Calculated properties

HgPbSe4Sn2 (space group Imma), Imma-type order, 62% pairs of dissimilar atoms by DFT (PBEsol) (remark: doubtful) => density of states within about 0.4 eV of the Fermi level 0.283 states/eV per atom